{"compound": "bare buckled-dimer Ge(100)-p(2×2) + Br (4.7 nm⁻²)", "system": "recoil ejection of Br from the surface, outermost Br coordinated to 1 Ge of the surface, one run after a 3.774 eV kick straight out along the normal, lateral cell area 1.28 nm², 0 K", "method": "r2SCAN molecular dynamics", "spin moment inside the atomic spheres of the bromine at 17.5 fs [μB]": 0.00, "spin moment inside the atomic spheres of the bromine at 39.27 fs [μB]": 0.00, "spin moment inside the atomic spheres of the bromine at 66.81 fs [μB]": 0.00, "spin moment inside the atomic spheres of the bromine at 101.7 fs [μB]": 0.43, "spin moment inside the atomic spheres of the bromine at 137.7 fs [μB]": 0.50}
{"compound": "initially bare amorphous InGaZnO4, then modified (added HBr: 6.0 per nm²)", "system": "recoil ejection of Br from the surface, kick along the outward normal to the Br atom, which has 1 Br-Zn bond to the surface and is outermost, 1.16 nm² cell at 0 K, one trajectory after a recoil of 4.982 eV", "method": "r2SCAN molecular dynamics", "remark": "a learned potential made the glass", "spin moment inside the atomic spheres of the bromine at 14.8 fs [μB]": 0.00, "spin moment inside the atomic spheres of the bromine at 31.3 fs [μB]": 0.00, "spin moment inside the atomic spheres of the bromine at 50.8 fs [μB]": 0.00, "spin moment inside the atomic spheres of the bromine at 73.3 fs [μB]": 0.00, "spin moment inside the atomic spheres of the bromine at 100.3 fs [μB]": 0.00, "spin moment inside the atomic spheres of the bromine at 131.8 fs [μB]": 0.30}